Calculated properties

Yb2O2Se (P-3m1) by r2SCAN meta-GGA => bulk modulus B0 108 GPa
CaPt2Sn2 (P4/nmm) by r2SCAN meta-GGA => formation enthalpy -0.79 eV atom⁻¹
GaMoSbO6 (P42nm) by r2SCAN meta-GGA => electron DOS mass mde 5.8 m_0, conduction band effective density of states Nc at room temperature 3.5e+20 cm⁻³, CB1–CB2 separation within the CBM spin channel 0.00 eV, hole effective mass 6.9 m_0, effective hole mass for density of states calculations 8.2 m_0, VB effective density of states at room temperature 5.9e+20 cm⁻³
PtCOCl2 (P42/m) by r²SCAN+rVV10 => effective mass of holes in the c direction 1.1 m_0
Ru2VGe (P4/mmm) by r2SCAN meta-GGA => zz component of the Ru electric-field-gradient tensor in its principal axis system -1.79 ×10²¹ V/m², EFG asymmetry (Ru) 0.69, Ru NQCC (absolute value) 19.9 MHz, highest nuclear quadrupole resonance frequency of ruthenium 5.55 MHz, zz component of the V electric-field-gradient tensor in its principal axis system 2.14 ×10²¹ V/m², EFG asymmetry (V) 0.00
KAgO (I4/mmm) by r2SCAN meta-GGA => formation enthalpy -0.89 eV atom⁻¹
Hf3Pd12Cu (P4/mmm) by r2SCAN meta-GGA => intraband plasma frequency 3.44 eV, RMS Fermi velocity 4.14 ×10⁵ m/s, ρ0λ product 20.9 ×10⁻¹⁶ Ω m², min. plasma freq. 2.31 eV, highest plasma frequency ωp in any direction 3.89 eV, electrical resistivity times electron mean free path (ρ·λ) for transport along the best axis 17.3 ×10⁻¹⁶ Ω m²
ThTe2I2 (C2/m) by r²SCAN+rVV10 => effective hole mass for density of states calculations 4.2 m_0, VB effective density of states at room temperature 2.2e+20 cm⁻³, VB1–VB2 splitting 0.25 eV
C8H16Ba2O14 (P-1) by r²SCAN with spin–orbit coupling => electronic band gap at the r2SCAN+SOC level 5.01 eV
YOsGeSi (P21/m) by r2SCAN meta-GGA => Os–Si nearest-neighbor distance 2.34 Å, Os–Ge nearest-neighbor distance 2.40 Å, Y–Si nearest-neighbor distance 2.90 Å
ZrMnCu4 (F-43m) by r2SCAN meta-GGA => intraband plasma frequency 4.20 eV, RMS Fermi velocity 3.68 ×10⁵ m/s, ρ0λ product 10.9 ×10⁻¹⁶ Ω m², current spin polarization 5 %
K3Na2InO4 (P21/c) by r2SCAN meta-GGA => zz component of the In electric-field-gradient tensor in its principal axis system 3.76 ×10²¹ V/m², EFG asymmetry (In) 0.97, In NQCC (absolute value) 70.1 MHz, highest nuclear quadrupole resonance frequency of indium 10.7 MHz
Li2NpSnCl8 (P-1) by r²SCAN+U => magnetic moment 0.25 Bohr magnetons per atom
C14H13AuCl2N4O2 (P-1) by r²SCAN+rVV10 => average volume per atom 10.2 A^3/atom
Na6NpO6 (R-3) by HSE06 hybrid DFT => theoretical Eg 4.28 eV
CaRhGe2 (Cmcm) by r2SCAN meta-GGA => spectral position of the reflectivity minimum 400 nm, R at the reflectance dip 35 %
Zr3O3N2 (Cm) by r²SCAN shifted to the HSE06 gap => long-wavelength refractive index 2.26, high-frequency dielectric constant 5.09, 589 nm refractive index 2.33, static electronic birefringence 0.166, birefringence at 589 nm 0.206, Abbe number Vd 22
AgIn3 (P4/mmm) by r2SCAN meta-GGA => Ag 4d partial density of states at the Fermi level per eV per Ag atom 0.043, In 5s partial density of states at the Fermi level per eV per In atom 0.11, In 5p partial density of states at the Fermi level per eV per In atom 0.31
MnPdRhO6 (P-31c) by r2SCAN meta-GGA => average Bader volume of Mn 7.1 Å³, average Bader volume of Pd 10.4 Å³, average Bader volume of Rh 10.3 Å³, average Bader volume of O 10.1 Å³
TiRuRhIr (Pmmm) by r2SCAN meta-GGA => shear elastic modulus 141 GPa, E-modulus 363 GPa, negative ratio of transverse to axial strain 0.28, crystallographic density Dx 13.1 g/cm^3, inverse volume compressibility 280 GPa, elastic anisotropy index Aᵁ 0.82
BaCoCl4 (I41/amd) by HSE06 hybrid DFT => magnitude of the largest Co magnetic moment within atomic spheres 2.60 μ_B
Co3Ni4 (I4/mmm) by r2SCAN meta-GGA => imaginary part of the dielectric constant due to interband transitions at 3 eV 13, imaginary part of the dielectric constant due to interband transitions at 5 eV 4.0
Heusler PrAu2In by r2SCAN meta-GGA => formation enthalpy -0.75 eV atom⁻¹
RbPaOBr4 (C2/m) by r²SCAN+rVV10 shifted to the HSE06 gap => RI at 589 nm (along b) 1.84, refractive index at 589 nm for light polarized almost perpendicular to the bc plane 1.95, refractive index n for 589 nm light polarised at 5° to the c axis 1.99
HfTiPd2Cu2In2 (P-4m2) by r2SCAN meta-GGA => Ti NQCC (absolute value) 3.17 MHz, highest nuclear quadrupole resonance frequency of titanium 0.679 MHz, zz component of the Pd electric-field-gradient tensor in its principal axis system 0.04 ×10²¹ V/m², EFG asymmetry (Pd) 0.81, Pd NQCC (absolute value) 0.682 MHz, highest nuclear quadrupole resonance frequency of palladium 0.186 MHz
HfTi2Ni2Pd2As4 (Pm) by r2SCAN meta-GGA => Ni–As nearest-neighbor distance 2.32 Å, Pd–As nearest-neighbor distance 2.47 Å, Ti–As nearest-neighbor distance 2.56 Å, Hf–As nearest-neighbor distance 2.69 Å
Sc3Au2Hg3 (P-62m) by r2SCAN meta-GGA => 3d orbital population per Sc atom (occupied states) 2.0, band center ε_3d − EF of occupied Sc states -2.16 eV, 5d orbital population per Au atom (occupied states) 9.6, band center ε_5d − EF of occupied Au states -5.40 eV, 5d orbital population per Hg atom (occupied states) 9.9, band center ε_5d − EF of occupied Hg states -7.71 eV
BaYAuTeSe2 (Cmcm) by r²SCAN+rVV10 => formation enthalpy -1.62 eV atom⁻¹
Pd6PtAu5 (Immm) by r2SCAN meta-GGA => C_abs/V of a small sphere in water (400–700 nm) 19 μm²/μm³, C_abs/V of a small sphere in water (700–1350 nm) 4.1 μm²/μm³
C9H9BrO3 (P21) by r²SCAN+rVV10 => CBM effective mass 4.90 m_0
Li2NpSbTe4 (P2/m) by r²SCAN+rVV10 => b-axis hole effective mass 0.19 m_0, effective hole mass mh parallel to [101] 1.6 m_0
anatase-type ZrO2 (I41/amd) by r2SCAN meta-GGA => formation enthalpy -3.69 eV atom⁻¹; vs experimental value: ZrO2 (monoclinic, P21/c): formation enthalpy -258.5 kcal/mol (298 K)